Computed values

PBEsol+SOC gives KNaPuCl6 (space group Cm) (remark: doubtful: the cell and its end members may not have kept one structure) a mixing energy relative to K2PuCl6 and Na2PuCl6 in the C2/m structure of 8.381 meV/atom.